Calculated properties

Task: estimate the r²SCAN result for a Ga atom (bonded to 4 O; 3.38 Å from the defect) at an O vacancy holding one H (charge +1; as H on metal; the missing O was bonded to 1 In and 3 Ga; nearest metals Ga at 1.9 Å, Ga at 1.9 Å, Ga at 2.2 Å, In at 2.3 Å and Ga at 3.4 Å) in amorphous In-Ga oxide (In:Ga = 1:2) (remark: not checked against measurements; a learned potential made the glass; without the cell's charged background, about 0.2 eV higher per unit of positive charge; with the core hole its sign may differ).
Answer: initial-state Ga 1s binding-energy shift (relative to its element's mean in the defect-free film) 0.70 eV and initial-state Ga 1s binding-energy shift (relative to the same atom without the defect) 0.41 eV

Q: What does r²SCAN give for a Ga atom (bonded to 4 O; 3.99 Å from the defect) at interstitial H (charge -1; as H on metal; nearest metals Zn at 1.6 Å, Zn at 1.7 Å, Ga at 2.7 Å, Zn at 3.0 Å and Ga at 3.5 Å) in amorphous ternary oxide containing gallium and zinc in a mole ratio of 1 to 2 (remark: not checked against measurements; a learned potential made the glass; usually not the lowest form at this charge; includes a lasting rearrangement of the glass; without the cell's charged background, about 0.2 eV higher per unit of positive charge; with the core hole its sign may differ)?
A: The initial-state Ga 1s binding-energy shift (relative to its element's mean in the defect-free film) is 0.02 eV and the initial-state Ga 1s binding-energy shift (relative to the same atom without the defect) is 0.03 eV.

Q: What does r²SCAN give for a Ga atom (bonded to 4 O; 3.53 Å from the defect) at an O vacancy with one H 2.3 Å away (charge -1; as H on metal; the missing O was bonded to 3 Ga; the metals nearest to the vacant site are Ga at 1.0 Å, Ga at 1.7 Å, Ga at 3.0 Å, Ga at 3.5 Å and Ga at 3.6 Å) in amorphous Ga2O3 (remark: not checked against measurements; a learned potential made the glass; metals trap two of the electrons; includes a lasting rearrangement of the glass; without the cell's charged background, about 0.2 eV higher per unit of positive charge; with the core hole its sign may differ)?
A: The initial-state Ga 1s binding-energy shift (relative to its element's mean in the defect-free film) is 0.27 eV and the initial-state Ga 1s binding-energy shift (relative to the same atom without the defect) is -0.04 eV.

Q: What does r²SCAN give for a Ga atom (bonded to 4 O; to 5 O without the defect; 2.35 Å from the defect) at an O vacancy (charge 0; the missing O was bonded to 3 Ga; nearest metals Ga at 1.5 Å, Ga at 1.5 Å, Ga at 2.4 Å, Ga at 2.9 Å and Ga at 3.3 Å) in amorphous Ga-Zn oxide (Ga:Zn = 5:1) (remark: not checked against measurements; a learned potential made the glass; with the core hole its sign may differ)?
A: The initial-state Ga 1s binding-energy shift (relative to its element's mean in the defect-free film) is 0.11 eV and the initial-state Ga 1s binding-energy shift (relative to the same atom without the defect) is 0.25 eV.

Q: What does r²SCAN give for a Ga atom (bonded to 4 O; 2.47 Å from the defect) at an O vacancy holding one H (charge +1; as H on metal; the missing O was bonded to 1 In and 2 Ga; nearest metals Ga at 1.8 Å, In at 2.2 Å, Ga at 2.5 Å, Ga at 3.4 Å and Ga at 3.8 Å) in In-Ga-Zn oxide (amorphous, 2:3:1 metal atomic ratio) (remark: not checked against measurements; a learned potential made the glass; without the cell's charged background, about 0.2 eV higher per unit of positive charge; with the core hole its sign may differ)?
A: The initial-state Ga 1s binding-energy shift (relative to its element's mean in the defect-free film) is 0.66 eV and the initial-state Ga 1s binding-energy shift (relative to the same atom without the defect) is 0.22 eV.

Task: estimate the r²SCAN result for a Ga atom (bonded to 4 O; 3.61 Å from the defect) at an O vacancy holding one H (charge +1; as H on metal; the missing O was bonded to 4 Zn; nearest metals Zn at 1.9 Å, Zn at 2.0 Å, Zn at 2.0 Å, Zn at 2.4 Å and Zn at 3.1 Å) in amorphous Ga-Zn oxide (Ga:Zn = 1:5) (remark: not checked against measurements; a learned potential made the glass; without the cell's charged background, about 0.2 eV higher per unit of positive charge; with the core hole its sign may differ).
Answer: initial-state Ga 1s binding-energy shift (relative to its element's mean in the defect-free film) 0.20 eV and initial-state Ga 1s binding-energy shift (relative to the same atom without the defect) -0.09 eV

Q: What does r²SCAN give for a Ga atom (neighbours O at 1.83, 1.89 and 1.94 Å; H at 1.52 Å; nearest metal Ga at 3.11 Å; 1.52 Å from the defect) at an O vacancy holding one H (charge -1; as H on metal; the missing O was bonded to 1 In and 2 Ga; nearest metals In at 1.7 Å, Ga at 1.9 Å, Ga at 1.9 Å, Ga at 3.2 Å and Ga at 3.6 Å) in In-Ga-Zn oxide (amorphous, 1:4:1 metal atomic ratio) (remark: not checked against measurements; a learned potential made the glass; metals trap two of the electrons, and in HSE06 such forms are almost never as stable as charge +1; without the cell's charged background, about 0.2 eV higher per unit of positive charge; with the core hole its sign may differ)?
A: The initial-state Ga 1s binding-energy shift (relative to its element's mean in the defect-free film) is -0.13 eV and the initial-state Ga 1s binding-energy shift (relative to the same atom without the defect) is -0.07 eV.

Task: estimate the r²SCAN result for a Ga atom (bonded to 4 O; 3.07 Å from the defect) (the lower in shift of 2 such) at an O vacancy (charge +2; the missing O was bonded to 2 Ga and 1 Zn; nearest metals Ga at 1.8 Å, Zn at 2.3 Å, Ga at 2.4 Å, Ga at 3.1 Å and Ga at 3.1 Å) in amorphous ternary oxide containing gallium and zinc in a mole ratio of 2 to 1 (remark: not checked against measurements; a learned potential made the glass; without the cell's charged background, about 0.2 eV higher per unit of positive charge; with the core hole its sign may differ).
Answer: initial-state Ga 1s binding-energy shift (relative to its element's mean in the defect-free film) 0.23 eV and initial-state Ga 1s binding-energy shift (relative to the same atom without the defect) -0.03 eV

Q: What does r²SCAN give for a Ga atom (bonded to 4 O; to 5 O without the defect; 3.83 Å from the defect) at interstitial H (charge -1; as a hydroxyl; nearest metals Ga at 2.3 Å, Ga at 2.5 Å, Ga at 2.6 Å, Ga at 2.7 Å and Ga at 2.7 Å) in amorphous ternary oxide containing indium and gallium in a mole ratio of 1 to 5 (remark: not checked against measurements; a learned potential made the glass; metals trap two of the electrons, and in HSE06 such forms are almost never as stable as charge +1; includes a lasting rearrangement of the glass; without the cell's charged background, about 0.2 eV higher per unit of positive charge; with the core hole its sign may differ)?
A: The initial-state Ga 1s binding-energy shift (relative to its element's mean in the defect-free film) is 0.25 eV and the initial-state Ga 1s binding-energy shift (relative to the same atom without the defect) is 0.36 eV.

Q: What does r²SCAN give for a Ga atom (bonded to 5 O; to 4 O without the defect; 3.65 Å from the defect) at interstitial H (charge -1; as a hydroxyl; nearest metals Ga at 2.4 Å, Ga at 2.5 Å, In at 2.6 Å, In at 2.9 Å and Ga at 3.3 Å) in amorphous In-Ga-Zn oxide (In:Ga:Zn = 3:2:1) (remark: not checked against measurements; a learned potential made the glass; metals trap two of the electrons, and in HSE06 such forms are almost never as stable as charge +1; without the cell's charged background, about 0.2 eV higher per unit of positive charge; with the core hole its sign may differ)?
A: The initial-state Ga 1s binding-energy shift (relative to its element's mean in the defect-free film) is 0.19 eV and the initial-state Ga 1s binding-energy shift (relative to the same atom without the defect) is -0.07 eV.

Task: estimate the r²SCAN result for a Ga atom (with a share of the trapped electrons; neighbours O at 1.88, 1.91, 1.95 and 2.11 Å; nearest metal Ga at 2.49 Å; 2.09 Å from the defect) at an O vacancy holding one H (charge -1; as H on metal; the missing O was bonded to 2 In and 2 Ga; nearest metals In at 1.9 Å, Ga at 2.1 Å, In at 2.2 Å, Ga at 2.3 Å and Ga at 3.4 Å) in amorphous ternary oxide containing indium and gallium in a mole ratio of 2 to 1 (remark: not checked against measurements; a learned potential made the glass; it may ionize in a larger cell; metals trap two of the electrons, and in HSE06 such forms are almost never as stable as charge +1; includes a lasting rearrangement of the glass; without the cell's charged background, about 0.2 eV higher per unit of positive charge; with the core hole its sign may differ).
Answer: initial-state Ga 1s binding-energy shift (relative to its element's mean in the defect-free film) -0.06 eV and initial-state Ga 1s binding-energy shift (relative to the same atom without the defect) 0.15 eV

Task: estimate the r²SCAN result for a Ga atom (bonded to 4 O; 3.47 Å from the defect) at interstitial H (charge +1; as a hydroxyl; nearest metals Zn at 2.5 Å, Ga at 2.5 Å, Zn at 2.5 Å, In at 2.7 Å and In at 2.7 Å) in In-Ga-Zn oxide (amorphous, 2:1:2 metal atomic ratio) (remark: not checked against measurements; a learned potential made the glass; includes a lasting rearrangement of the glass; without the cell's charged background, about 0.2 eV higher per unit of positive charge; with the core hole its sign may differ).
Answer: initial-state Ga 1s binding-energy shift (relative to its element's mean in the defect-free film) -0.13 eV and initial-state Ga 1s binding-energy shift (relative to the same atom without the defect) -0.21 eV